formula  symmetry  system  theory  remark  CQ(⁴⁵Sc) [MHz]
gallium mononitride  -  (Vac_Ga + Sc_Ga) complex, charge -2, spin 1/2, about C1 symmetry, nucleus: Sc with 4 N at 1.94 to 2.17 Å, part of the defect, 4.59 Å from the atom with the most spin  PBEsol on HSE06 geometries  not checked against measurements; the sign means little, as η is near 1  25.6
hafnium zirconate  Pc, No. 7  (Sc_Hf + Al_Zr) complex, polar orthorhombic phase, Hf and Zr in alternate (001) planes, charge -1, spin 1/2, about C1 symmetry, nucleus: Sc with 7 O at 2.04 to 2.41 Å, part of the defect, 2.41 Å from the atom with the most spin  PBEsol on HSE06 geometries  not checked against measurements; this charge is never the stable one  -25.8